Computed values

PdNiSi₂(111) surface (space group Pmn2₁), non-spin-polarized | r2SCAN | surface energy: 1.45 J/m²
AgTe₅(201) surface (space group Cmcm) | r2SCAN+rVV10 | surface energy: 0.38 J/m²
NbNdCa₂O₆(001) surface (space group P2₁/c) | r2SCAN | surface energy: 1.07 J/m²
Tl₄Ho₅(101̄0) surface (space group P6₃/mcm) | PBEsol | surface energy: 1.10 J/m²
ZnLuKTe₃(130) surface (space group Cmcm) | r2SCAN+rVV10 | surface energy: 0.41 J/m²
AlGaO₃(0001) surface (space group R32) | r2SCAN+rVV10 | surface energy: 1.76 J/m²
Pb4SeS3 (space group R-3m), (01-18) surface | r2SCAN+rVV10 | surface energy: 0.38 J/m²
AlCdSbTe(010) surface (space group Pmn2₁) | r2SCAN | surface energy: 0.24 J/m²